Simulation summary

formula, space group, theory, result
CuZnAuO4, #74, r²SCAN, atomic volume 12.9 Å^3/atom
LuRu3B2, #191, r²SCAN, Lu 5d electron count per atom (filled states) 2.0; centroid of the occupied Lu 5d PDOS (E_F = 0) -2.48 eV; Lu 4f electron count per atom (filled states) 14; centroid of the occupied Lu 4f PDOS (E_F = 0) -4.48 eV; Ru 4d electron count per atom (filled states) 7.2; centroid of the occupied Ru 4d PDOS (E_F = 0) -2.71 eV